Relaxed structures from a DFT study of interstitial H near the interface of Al2O3 on Si(001)

They can include metastable forms and reference structures, such as a clean host or a free molecule. Learned potentials proposed many of the starting structures, and made any amorphous part.

A periodic cell (Al54H5O93Si104, net moment 1 μB), relaxed in HSE06:
256
Lattice="10.8885 0 0 0 10.8885 0 0.0498 0.3116 31.9149" pbc="T T T"
O 1.462 4.212 0.121
O 4.024 7.105 0.149
H 9.291 7.356 0.065
Si 5.099 5.932 0.545
Si 8.371 2.593 0.554
Si 0.246 5.265 0.552
Si 8.256 8.297 0.558
Si 5.836 10.578 0.573
Si 10.7 0.469 0.695
Si 3.01 8.248 0.738
Si 2.575 3.167 0.762
Si 1.355 6.964 1.831
Si 6.794 6.996 1.849
Si 6.844 1.396 1.862
Si 9.54 4.182 1.898
Si 9.497 9.735 1.914
Si 1.409 1.562 2.012
Si 4.109 4.36 2.011
Si 4.228 9.702 2.037
Si 5.513 2.883 3.197
Si 8.173 5.604 3.191
Si 0.032 8.345 3.206
Si 2.792 0.171 3.298
Si 8.167 0.153 3.342
Si 10.87 2.877 3.349
Si 2.698 5.676 3.328
Si 5.537 8.316 3.357
Si 4.147 1.558 4.619
Si 6.852 4.239 4.594
Si 9.546 6.974 4.573
Si 1.399 9.679 4.61
Si 9.541 1.506 4.691
Si 1.373 4.264 4.661
Si 4.112 6.984 4.67
Si 6.866 9.664 4.718
Si 0.046 0.142 5.99
Si 5.48 0.178 6.006
Si 2.761 2.894 5.984
Si 8.188 2.899 6.005
Si 0.012 5.632 5.986
Si 5.483 5.59 5.971
Si 2.755 8.345 6.003
Si 8.235 8.301 6.021
Si 1.402 1.516 7.345
Si 4.124 4.248 7.338
Si 6.842 1.533 7.374
Si 9.558 4.259 7.355
Si 6.84 6.945 7.353
Si 1.396 6.978 7.354
Si 4.111 9.7 7.362
Si 9.59 9.682 7.361
Si 2.748 0.157 8.719
Si 8.226 0.159 8.709
Si 0.031 2.878 8.7
Si 5.47 2.902 8.709
Si 2.772 5.606 8.697
Si 8.204 5.605 8.722
Si 0.052 8.34 8.72
Si 5.482 8.325 8.704
Si 4.116 1.525 10.046
Si 1.403 4.242 10.044
Si 9.57 1.519 10.098
Si 6.846 4.242 10.075
Si 4.134 6.955 10.077
Si 9.566 6.993 10.059
Si 1.393 9.689 10.102
Si 6.865 9.681 10.056
Si 5.519 0.192 11.373
Si 2.743 2.86 11.397
Si 8.175 2.87 11.445
Si 0.044 5.626 11.376
Si 5.535 5.625 11.448
Si 2.76 8.306 11.428
Si 8.213 8.331 11.447
Si 0.029 0.152 11.483
Si 4.163 4.188 12.699
Si 9.541 4.302 12.711
Si 4.184 9.698 12.678
Si 1.405 1.529 12.82
Si 6.83 1.496 12.842
Si 1.382 6.943 12.788
Si 6.905 6.974 12.861
Si 9.524 9.691 12.857
Si 2.823 5.529 14.012
Si 10.841 2.951 14.061
Si 5.529 8.431 14.105
Si 2.86 11.002 14.067
Si 5.451 2.875 14.171
Si 8.278 5.58 14.231
Si 10.88 8.284 14.171
Si 8.152 0.157 14.275
Si 4.156 6.976 15.265
Si 1.441 4.199 15.363
Si 1.445 9.678 15.367
Si 9.5 1.664 15.521
Si 6.836 4.203 15.538
Si 4.105 1.484 15.561
Si 9.602 6.949 15.688
Si 6.772 9.691 15.714
Si 0.47 0.614 16.401
Si 2.158 2.292 16.564
Si 5.7 5.913 16.648
Si 2.676 8.139 16.618
Si 0.522 5.81 16.762
Si 7.958 2.731 17.044
Si 7.979 8.111 17.026
Si 5.603 0.439 17.089
O 1.571 7.023 17.15
O 6.856 6.922 17.282
O 6.974 1.385 17.506
H 0.162 0.327 17.831
H 4.923 5.364 17.774
O 3.592 8.71 17.804
O 2.178 2.359 18.227
O 0.446 5.046 18.21
O 8.523 8.761 18.393
O 8.288 3.345 18.475
O 5.206 0.378 18.725
Al 1.613 0.853 19.285
Al 1.066 3.624 19.252
O 1.487 10.033 19.293
Al 7.032 0.887 19.406
Al 3.732 8.261 19.46
O 8.789 0.604 19.608
O 2.502 4.664 19.612
O 5.429 7.602 19.626
O 0.35 2.049 19.693
O 5.414 4.695 19.833
Al 1.163 6.042 19.758
O 7.921 5.605 19.867
Al 8.65 9.631 19.935
O 2.246 7.472 20.004
Al 7.64 3.768 20.147
Al 6.261 6.144 20.057
O 10.693 7.199 20.101
O 6.586 2.291 20.315
O 6.913 10.163 20.313
Al 4.452 0.211 20.407
Al 0.856 8.777 20.36
O 2.907 1.053 20.496
Al 9.837 1.593 20.634
Al 3.908 4.419 20.589
O 0.278 4.671 20.576
Al 9.123 6.625 20.707
O 4.291 9.406 20.689
O 10.168 9.617 20.817
Al 6.027 8.719 20.968
O 8.079 8.1 21.086
O 9.074 3.123 21.162
O 4.143 3.025 21.641
O 6.123 6.593 21.804
O 5.236 0.725 21.92
O 10.615 0.918 22.049
O 3.419 5.486 22.017
Al 2.823 1.892 22.057
Al 5.863 2.489 22.066
O 6.939 4.043 22.057
Al 10.444 4.431 22.146
O 1.378 9.193 22.119
O 9.093 5.684 22.234
O 1.54 3.102 22.383
Al 10.647 10.023 22.525
O 6.22 9.129 22.734
Al 4.668 6.453 22.764
O 7.375 1.658 22.906
Al 8.211 8.432 22.889
Al 6.673 10.921 22.91
Al 8.335 3.109 22.966
Al 2.184 4.629 22.981
O 0.731 5.591 23.056
Al 7.232 5.564 23.1
O 10 8.291 23.187
O 2.178 0.873 23.323
O 3.993 7.953 23.263
O 8.352 10.202 23.261
O 10.08 3.159 23.436
Al 2.434 8.752 23.41
Al 0.44 1.799 23.504
Al 10.914 6.978 23.945
O 5.309 2.717 23.977
O 5.497 5.556 23.998
O 7.66 7.139 23.96
O 7.969 4.34 24.305
Al 4.988 9.165 24.279
O 10.752 10.806 24.251
O 3.004 4.122 24.436
O 5.735 10.814 24.495
O 1.477 7.822 24.575
Al 4.766 4.188 24.711
O 3.206 9.74 24.721
Al 9.14 10.459 24.844
Al 2.149 0.427 25.079
Al 5.086 1.408 25.092
O 1.057 2.044 25.287
O 10.276 6.135 25.355
Al 8.886 5.052 25.588
Al 7.406 7.668 25.648
O 3.454 1.553 25.682
O 5.72 8.286 25.654
O 8.567 9.023 25.705
Al 2.345 3.13 25.846
O 8.541 0.567 26.202
Al 2.016 8.424 26.196
O 7.742 6.09 26.442
O 1.455 10.207 26.442
O 4.517 4.325 26.488
O 5.875 1.984 26.579
O 1.877 4.878 26.581
O 9.881 4.202 26.799
O 3.486 7.425 26.763
Al 0.301 5.727 26.905
Al 3.426 5.69 27.064
Al 7.354 1.343 27.198
O 0.817 7.503 27.181
Al 5.208 8.103 27.431
Al 8.239 9.743 27.362
O 2.773 2.861 27.724
Al 4.746 2.852 27.694
O 7.262 8.275 27.678
Al 0.428 10.841 27.75
O 9.951 9.71 27.945
Al 9.684 2.956 27.979
O 7.973 2.633 28.168
Al 7.634 6.576 28.167
O 10.635 1.504 28.326
O 5.672 6.527 28.262
O 7.067 10.87 28.251
O 4.715 9.406 28.414
O 9.451 6.876 28.538
Al 10.654 8.12 28.474
O 0.523 5.203 28.658
O 4.449 1.341 28.807
Al 1.925 4.182 28.809
O 3.341 5.259 28.837
O 1.809 10.939 28.946
Al 2.719 1.535 28.958
O 5.625 3.767 28.966
Al 5.47 10.738 29.158
O 7.98 5.213 29.287
Al 5.02 5.389 29.422
Al 7.314 3.625 29.528
Al 9.836 5.381 29.599
O 9.906 3.49 29.664
O 1.661 2.704 29.87
O 0.556 8.603 29.875
Al 10.873 2.076 30.17
Al 1.397 9.948 30.388
O 5.699 10.914 30.891
O 0.409 0.452 31.049
O 5.511 5.575 31.044
O 10.37 5.923 31.141
O 7.549 3.167 31.156
H 7.728 9.216 31.243
O 2.602 9.602 31.516
H 3.404 2.829 31.587
O 9.792 2.004 31.898

A periodic cell (Al54H5O93Si104, net moment 1 μB), relaxed in HSE06:
256
Lattice="10.8885 0 0 0 10.8885 0 0.0498 0.3116 31.9149" pbc="T T T"
O 1.429 4.227 0.11
O 4.059 7.102 0.162
Si 5.114 5.908 0.544
Si 5.842 10.569 0.526
Si 8.376 2.582 0.555
Si 0.218 5.293 0.559
Si 10.714 0.451 0.69
Si 2.549 3.184 0.747
Si 8.483 8.04 0.672
Si 3.024 8.236 0.739
H 6.929 9.533 0.735
Si 1.37 6.953 1.837
Si 6.845 1.385 1.857
Si 9.549 4.166 1.903
Si 6.833 6.914 1.865
Si 9.56 9.679 1.91
Si 1.417 1.554 2.007
Si 4.108 4.344 2.006
Si 4.244 9.696 2.029
Si 5.514 2.859 3.193
Si 8.187 5.55 3.227
Si 0.076 8.327 3.234
Si 8.187 0.117 3.313
Si 2.811 0.161 3.291
Si 10.883 2.861 3.349
Si 2.713 5.662 3.329
Si 5.564 8.294 3.337
Si 4.158 1.54 4.624
Si 6.858 4.193 4.611
Si 9.565 6.951 4.577
Si 1.436 9.666 4.622
Si 9.555 1.474 4.677
Si 1.387 4.247 4.662
Si 4.137 6.966 4.662
Si 6.887 9.64 4.706
Si 0.066 0.124 5.988
Si 5.5 0.154 5.999
Si 2.773 2.877 5.987
Si 8.204 2.857 6.008
Si 0.029 5.611 5.991
Si 5.497 5.567 5.971
Si 2.787 8.326 6.008
Si 8.252 8.281 6.02
Si 1.415 1.5 7.347
Si 4.136 4.231 7.341
Si 6.856 1.504 7.378
Si 9.571 4.234 7.352
Si 6.856 6.924 7.351
Si 1.415 6.96 7.354
Si 4.135 9.682 7.365
Si 9.608 9.663 7.358
Si 2.764 0.139 8.717
Si 8.243 0.136 8.711
Si 0.044 2.86 8.703
Si 5.485 2.882 8.707
Si 2.786 5.589 8.7
Si 8.219 5.583 8.72
Si 0.069 8.322 8.718
Si 5.501 8.305 8.705
Si 4.129 1.509 10.045
Si 1.415 4.226 10.045
Si 9.582 1.502 10.098
Si 6.858 4.225 10.075
Si 4.148 6.938 10.078
Si 9.581 6.975 10.056
Si 1.407 9.673 10.101
Si 6.881 9.66 10.059
Si 5.533 0.176 11.371
Si 2.756 2.844 11.397
Si 8.187 2.854 11.446
Si 0.057 5.61 11.377
Si 5.548 5.608 11.448
Si 2.773 8.292 11.429
Si 8.228 8.312 11.447
Si 0.043 0.136 11.482
Si 4.174 4.174 12.699
Si 9.552 4.288 12.711
Si 4.196 9.685 12.678
Si 1.416 1.515 12.819
Si 6.841 1.481 12.842
Si 1.394 6.93 12.788
Si 6.917 6.959 12.861
Si 9.535 9.677 12.856
Si 2.834 5.516 14.012
Si 10.851 2.938 14.061
Si 5.541 8.418 14.104
Si 2.871 10.989 14.066
Si 5.462 2.861 14.17
Si 8.289 5.567 14.231
Si 10.89 8.271 14.17
Si 8.163 0.143 14.275
Si 4.165 6.965 15.264
Si 1.449 4.189 15.363
Si 1.454 9.667 15.365
Si 9.508 1.653 15.521
Si 6.845 4.192 15.536
Si 4.112 1.473 15.561
Si 9.61 6.939 15.687
Si 6.78 9.681 15.714
Si 0.479 0.603 16.4
Si 2.166 2.283 16.564
Si 5.709 5.901 16.646
Si 2.684 8.13 16.616
Si 0.529 5.802 16.76
Si 7.965 2.723 17.043
Si 7.986 8.102 17.026
Si 5.609 0.431 17.089
O 1.581 7.013 17.148
O 6.864 6.911 17.282
O 6.98 1.378 17.506
H 0.169 0.315 17.83
H 4.929 5.352 17.771
O 3.598 8.706 17.801
O 2.185 2.354 18.227
O 0.448 5.04 18.209
O 8.527 8.755 18.393
O 8.291 3.342 18.473
O 5.209 0.375 18.724
Al 1.617 0.85 19.285
Al 1.071 3.622 19.25
O 1.493 10.03 19.291
Al 7.035 0.885 19.407
Al 3.735 8.26 19.459
O 8.791 0.602 19.607
O 2.507 4.663 19.607
O 5.433 7.603 19.621
O 0.352 2.048 19.686
O 5.419 4.695 19.832
Al 1.166 6.041 19.756
O 7.925 5.606 19.865
Al 8.652 9.629 19.933
O 2.25 7.471 20.003
Al 7.642 3.769 20.145
Al 6.264 6.146 20.053
O 10.696 7.197 20.099
O 6.589 2.291 20.313
O 6.916 10.161 20.312
Al 4.453 0.21 20.407
Al 0.86 8.775 20.359
O 2.908 1.051 20.498
Al 9.84 1.594 20.63
Al 3.912 4.42 20.585
O 0.285 4.669 20.577
Al 9.126 6.625 20.706
O 4.293 9.404 20.689
O 10.172 9.615 20.813
Al 6.03 8.717 20.968
O 8.082 8.1 21.085
O 9.076 3.124 21.159
O 4.144 3.026 21.635
O 6.124 6.598 21.8
O 5.239 0.726 21.917
O 10.622 0.919 22.042
O 3.421 5.488 22.014
Al 2.825 1.894 22.056
Al 5.864 2.492 22.063
O 6.941 4.046 22.056
Al 10.445 4.431 22.145
O 1.381 9.195 22.118
O 9.095 5.684 22.233
O 1.542 3.103 22.382
Al 10.649 10.025 22.521
O 6.222 9.131 22.734
Al 4.668 6.457 22.761
O 7.375 1.661 22.907
Al 8.213 8.434 22.889
Al 6.674 10.923 22.907
Al 8.336 3.111 22.965
Al 2.184 4.633 22.977
O 0.731 5.594 23.056
Al 7.233 5.566 23.099
O 10.001 8.294 23.186
O 2.183 0.874 23.324
O 3.993 7.957 23.262
O 8.354 10.206 23.254
O 10.082 3.159 23.434
Al 2.435 8.756 23.411
Al 0.44 1.798 23.502
Al 10.914 6.981 23.946
O 5.304 2.723 23.968
O 5.498 5.559 23.994
O 7.662 7.141 23.959
O 10.751 10.813 24.245
O 7.972 4.342 24.305
Al 4.989 9.169 24.277
O 3.001 4.13 24.435
O 5.735 10.819 24.493
O 1.476 7.827 24.575
Al 4.763 4.193 24.706
O 3.207 9.743 24.724
Al 9.139 10.468 24.838
Al 2.156 0.435 25.081
Al 5.091 1.416 25.088
O 1.059 2.047 25.284
O 10.273 6.143 25.358
Al 8.886 5.056 25.591
Al 7.406 7.672 25.647
O 5.719 8.287 25.649
O 3.46 1.564 25.684
O 8.562 9.032 25.698
Al 2.338 3.142 25.844
O 8.546 0.579 26.195
Al 2.016 8.434 26.194
O 7.739 6.093 26.442
O 1.452 10.217 26.439
O 4.511 4.336 26.483
O 5.888 2.006 26.564
O 1.866 4.893 26.579
O 9.88 4.213 26.81
O 3.484 7.431 26.76
Al 0.293 5.741 26.914
Al 3.416 5.698 27.059
Al 7.361 1.358 27.192
O 0.814 7.516 27.181
Al 5.206 8.107 27.425
Al 8.234 9.753 27.354
O 2.757 2.877 27.713
Al 4.745 2.862 27.677
O 7.262 8.282 27.673
Al 0.424 10.85 27.749
O 9.945 9.72 27.94
Al 9.687 2.971 27.995
O 7.977 2.638 28.179
Al 7.633 6.582 28.166
O 7.059 10.88 28.235
O 10.635 1.514 28.333
O 5.674 6.536 28.264
O 4.707 9.415 28.396
O 9.451 6.882 28.531
Al 10.648 8.133 28.471
O 0.523 5.221 28.673
O 4.439 1.353 28.765
Al 1.921 4.192 28.811
O 3.338 5.267 28.833
Al 2.713 1.545 28.94
O 1.812 10.943 28.939
O 5.624 3.771 28.956
Al 5.455 10.755 29.132
O 7.979 5.219 29.289
Al 5.018 5.392 29.414
Al 7.308 3.632 29.533
Al 9.832 5.4 29.613
O 9.917 3.504 29.68
O 1.665 2.711 29.868
O 0.55 8.614 29.872
Al 10.88 2.08 30.174
Al 1.412 9.947 30.382
O 5.646 10.969 30.854
O 0.432 0.455 31.046
O 5.511 5.557 31.038
H 8.275 8.633 31.147
O 7.556 3.168 31.158
O 10.321 5.983 31.163
O 2.612 9.578 31.509
H 3.383 2.855 31.572
O 9.788 1.978 31.899

A periodic cell (Al54H5O93Si104, charge -1), relaxed in HSE06:
256
Lattice="10.8885 0 0 0 10.8885 0 0.0498 0.3116 31.9149" pbc="T T T"
O 4.029 7.143 0.142
Si 8.352 2.607 0.546
Si 2.765 3.19 0.503
Si 5.101 5.969 0.542
Si 5.992 10.451 0.521
Si 10.687 0.501 0.679
Si 10.439 5.974 0.728
Si 3.017 8.292 0.721
Si 7.731 8.818 0.718
H 9.474 7.089 1.016
Si 1.378 6.999 1.836
Si 6.848 1.38 1.852
Si 1.442 1.696 1.857
Si 9.464 4.23 1.92
Si 6.766 7.032 1.885
Si 9.503 9.762 1.923
Si 4.123 4.36 1.971
Si 4.268 9.74 2.005
Si 2.8 0.263 3.193
Si 5.516 2.889 3.173
Si 8.121 5.628 3.233
Si 0.049 8.38 3.207
Si 0.012 2.941 3.272
Si 2.702 5.668 3.286
Si 8.197 0.197 3.36
Si 5.496 8.334 3.386
Si 4.135 1.589 4.594
Si 1.367 4.298 4.64
Si 6.805 4.264 4.608
Si 9.54 7.01 4.564
Si 1.407 9.769 4.555
Si 9.566 1.585 4.657
Si 4.069 7 4.667
Si 6.862 9.697 4.708
Si 0.052 0.203 5.962
Si 5.471 0.21 5.987
Si 2.753 2.925 5.965
Si 8.189 2.945 5.989
Si 5.446 5.619 5.977
Si 10.895 5.667 5.969
Si 8.228 8.335 6.014
Si 2.729 8.401 5.969
Si 1.401 1.553 7.337
Si 4.102 4.274 7.34
Si 9.556 4.297 7.346
Si 1.383 7.024 7.332
Si 6.832 6.972 7.34
Si 4.105 9.727 7.341
Si 9.593 9.726 7.332
Si 6.841 1.566 7.351
Si 2.746 0.184 8.704
Si 8.224 0.191 8.689
Si 0.027 2.912 8.691
Si 5.467 2.93 8.694
Si 2.755 5.646 8.684
Si 8.198 5.636 8.712
Si 0.042 8.378 8.703
Si 5.475 8.353 8.689
Si 4.116 1.549 10.031
Si 1.395 4.277 10.035
Si 9.56 7.026 10.045
Si 6.863 9.708 10.039
Si 9.565 1.547 10.084
Si 6.842 4.269 10.063
Si 4.129 6.982 10.065
Si 1.39 9.717 10.088
Si 5.517 0.216 11.361
Si 2.743 2.887 11.382
Si 8.169 2.894 11.434
Si 5.53 5.649 11.436
Si 0.036 5.656 11.366
Si 2.756 8.334 11.417
Si 8.208 8.357 11.436
Si 0.026 0.178 11.469
Si 4.167 4.207 12.691
Si 9.535 4.324 12.699
Si 4.182 9.722 12.67
Si 6.826 1.517 12.833
Si 1.404 1.552 12.805
Si 1.381 6.967 12.775
Si 6.902 6.996 12.85
Si 9.523 9.714 12.845
Si 10.837 2.969 14.045
Si 2.822 5.547 13.996
Si 2.86 0.14 14.06
Si 5.527 8.451 14.095
Si 5.451 2.893 14.172
Si 8.272 5.596 14.221
Si 10.882 8.307 14.159
Si 8.146 0.174 14.263
Si 1.441 4.213 15.344
Si 4.16 6.987 15.252
Si 1.452 9.696 15.359
Si 9.499 1.676 15.505
Si 6.844 4.212 15.544
Si 4.103 1.503 15.568
Si 9.603 6.965 15.666
Si 6.768 9.71 15.707
Si 0.467 0.627 16.389
Si 2.149 2.31 16.564
Si 5.701 5.923 16.642
Si 2.686 8.152 16.608
Si 0.524 5.826 16.737
Si 7.983 8.122 17.005
Si 5.602 0.456 17.101
Si 7.971 2.729 17.052
O 1.57 7.043 17.118
O 6.859 6.937 17.257
O 6.977 1.393 17.508
H 0.145 0.339 17.815
H 4.926 5.378 17.772
O 3.606 8.703 17.799
O 2.151 2.375 18.224
O 0.458 5.054 18.174
O 8.538 8.768 18.362
O 8.34 3.329 18.476
O 5.205 0.386 18.734
Al 1.607 0.86 19.282
Al 1.006 3.637 19.269
O 1.48 10.041 19.273
Al 7.033 0.865 19.426
Al 3.746 8.241 19.456
O 8.787 0.578 19.604
O 5.437 7.575 19.636
O 0.336 2.039 19.704
O 2.442 4.658 19.664
O 5.346 4.708 19.825
Al 1.144 6.052 19.752
O 7.922 5.562 19.878
Al 8.655 9.586 19.931
O 2.247 7.471 19.983
Al 6.26 6.106 20.087
O 10.693 7.219 20.08
Al 7.707 3.734 20.171
O 6.606 2.295 20.306
O 6.925 10.122 20.293
Al 4.429 0.218 20.427
Al 0.861 8.782 20.351
O 2.885 1.061 20.505
O 0.141 4.723 20.51
Al 3.871 4.412 20.618
Al 9.836 1.54 20.651
Al 9.168 6.542 20.724
O 4.29 9.404 20.671
O 10.174 9.611 20.805
Al 6.024 8.703 20.96
O 8.112 8.05 21.074
O 9.106 3.075 21.186
O 4.132 3.003 21.653
O 6.149 6.567 21.818
O 5.283 0.709 21.897
Al 2.715 1.967 22.032
O 3.438 5.495 22.035
O 10.591 0.875 22.069
Al 5.871 2.484 22.081
O 6.965 4.022 22.056
O 1.376 9.179 22.117
O 1.499 3.252 22.22
Al 10.543 4.353 22.162
O 9.124 5.62 22.261
Al 10.619 9.978 22.527
O 6.221 9.11 22.715
Al 4.703 6.428 22.786
O 7.414 1.633 22.893
Al 8.221 8.38 22.877
Al 6.701 10.902 22.884
Al 8.364 3.094 22.98
Al 2.212 4.653 23.011
Al 7.257 5.529 23.12
O 0.754 5.603 23.059
O 10.011 8.256 23.187
O 8.37 10.159 23.212
O 2.072 0.961 23.303
O 4.004 7.918 23.257
Al 2.449 8.72 23.394
O 10.109 3.1 23.477
Al 0.335 1.657 23.623
O 5.38 2.722 23.973
O 5.519 5.514 24.006
Al 10.923 6.956 23.975
O 7.658 7.115 23.97
Al 4.997 9.168 24.248
O 8.001 4.313 24.325
O 10.697 10.785 24.264
O 3.019 4.012 24.406
O 5.808 10.796 24.486
O 1.494 7.821 24.589
O 3.254 9.806 24.566
Al 4.767 4.162 24.741
Al 9.077 10.447 24.83
Al 2.214 0.401 25.049
Al 5.139 1.394 25.066
O 1.039 1.95 25.366
O 10.279 6.125 25.379
O 3.496 1.51 25.557
Al 8.889 5.06 25.614
O 5.673 8.259 25.64
Al 7.369 7.654 25.662
O 8.525 9.017 25.679
Al 2.325 3.087 25.882
O 8.516 0.572 26.177
Al 1.978 8.333 26.25
O 1.833 4.869 26.444
O 7.718 6.073 26.448
O 1.509 10.138 26.408
O 4.519 4.354 26.503
O 5.869 1.982 26.579
O 3.445 7.35 26.81
O 9.884 4.231 26.858
Al 0.327 5.651 26.953
Al 3.307 5.584 27.127
Al 7.342 1.335 27.2
O 0.779 7.454 27.212
Al 8.228 9.729 27.347
Al 5.152 8.058 27.423
O 2.869 2.754 27.602
O 7.249 8.263 27.641
Al 4.715 2.841 27.693
Al 0.452 10.83 27.686
O 9.961 9.696 27.892
Al 9.696 2.94 27.985
O 7.981 2.616 28.17
Al 7.603 6.571 28.174
O 7.063 10.85 28.237
O 10.612 1.467 28.301
O 5.682 6.534 28.307
O 4.696 9.387 28.389
Al 10.626 8.11 28.486
O 9.401 6.894 28.566
O 4.461 1.323 28.84
O 0.569 5.261 28.762
Al 2.718 1.578 28.892
O 3.311 5.24 28.915
O 1.798 10.956 28.914
O 5.61 3.761 28.97
Al 5.45 10.721 29.14
O 7.971 5.183 29.268
Al 5.011 5.382 29.438
Al 7.291 3.606 29.513
Al 9.802 5.38 29.579
O 9.936 3.476 29.661
Al 1.857 4.514 29.72
O 1.664 2.661 29.873
O 0.543 8.611 29.875
Al 10.889 2.029 30.106
Al 1.389 9.97 30.355
O 5.731 10.868 30.861
O 0.355 0.437 31.03
O 7.532 3.173 31.149
O 5.532 5.601 31.054
O 10.347 5.918 31.106
H 8.186 8.75 31.248
O 2.133 4.625 31.45
O 2.583 9.634 31.504
H 3.709 2.566 31.663
O 9.762 2.02 31.911
